Simulation summary

| Crystal | System | Method | Remark | ε(+3/+2) relative to the valence band maximum of bixbyite In$_{2}$O$_{3}$ [eV] |
|---|---|---|---|---|
| substitutional Al at the In site with added H near the interface between amorphous Al$_{2}$O$_{3}$ and bixbyite In$_{2}$O$_{3}$(001) | 6.6 Å into the bixbyite In2O3 from interface 1 | HISS | one site in one model; a metastable level in HSE06; involves a charge at which the stack's own anions bond to each other; its depth differs with its charge; the same calculation in HSE06 missed its lab check | 1.97 |